Calculated properties

With r2SCAN+rVV10, we obtain for the (11-2) surface of Rb2HgI2Cl2 in P21/m a surface energy per unit area of 0.21 J/m^2.
With HSE06, we obtain for B2TeF6 in P31 a calculated direct gap E_g^dir of 2.79 eV.
Calculations on IrAl3Te6 in P-31c with r2SCAN+rVV10 yield a shear modulus μ of 10 GPa and a Young modulus of 24 GPa.
With r2SCAN+U+rVV10, we obtain for CuSrO2 in Cmcm a K_0 of 105 GPa.
With r2SCAN, we obtain for Zr3Mg2N5 in C2/m a mass density of 5.66 g cm⁻³, an E_coh per atom of 6.12 eV atom⁻¹ and a density of states at the Fermi level of 0.154 per eV per atom.
Calculations on Ni4SnGe in P21/m with r2SCAN yield a volume per atom of 12.7 Å³ per atom.
Calculations on Hf2NaN3 in Fddd with r2SCAN yield a shear modulus μ of 145 GPa and a Young modulus of 344 GPa.
Calculations on Sc3Co11B4 in P6/mmm with r2SCAN yield a formation energy per atom of -0.31 eV atom⁻¹.
With r2SCAN+rVV10, we obtain for V2O5 in P1 a mass density of 3.72 g cm⁻³, an energy relative to competing phases of 43 meV/atom and an E_coh per atom of 5.91 eV atom⁻¹. Experimentally, V2O5 (Pmmn) has a density of 3.36 g/cm³ (293 K) and a cohesive energy of 5.56 eV per atom.
With r2SCAN, we obtain for TiLa23 in P6_3/mcm a mass density of 6.09 g cm⁻³, an E_coh per atom of 3.93 eV atom⁻¹ and a density of states at the Fermi level of 1.218 per eV per atom.
Calculations on rock-salt ZrN in Fm-3m with PBEsol yield a K_0 of 270 GPa. When it is measured, the bulk modulus is 249 GPa (cubic rocksalt).
With r2SCAN, we obtain for the (11-24) surface of CaAs2O6 in P6_3/mcm a surface energy per unit area of 0.95 J/m^2.